We ran MVS on the (0001) surface of MnIr2Al4 (R-3m) (13.4 Å film) and found that its work function is 4.24 eV. When In3Ga5P4As4 (Cm) is calculated with DFT-PBEsol, the mean electron effective mass is 0.05 electron masses.